DFT results

O6 Pb1 Sr2 Ti1 [C2/m] | SOGGA | mean electron effective mass 0.39 m_e
MgTlInSnS4 [I222] | r2SCAN+rVV10 | mean electron effective mass 0.32 m_e
Al1 Ir1 Ru1 Zr1 [F4̄3m] | mTASK (remark: doubtful) | mean electron effective mass 0.09 m_e
C5 Ge1 Si4 [I4̄] | LDA (remark: doubtful) | mean electron effective mass 0.30 m_e
Ba2CaS3 [Immm] | v2-sregTM (remark: doubtful) | mean electron effective mass 0.44 m_e
Ba3 O9 Sc4 [R3̄] | PBEsol (remark: doubtful: two programs disagree under PBEsol) | mean electron effective mass 1.64 m_e
Ca1 F6 Ge1 [R3̄m] | PBEsol+D3 | mean electron effective mass 0.59 m_e
Ca3 Ge1 O5 [P4̄3m] | HSE12 | mean electron effective mass 0.42 m_e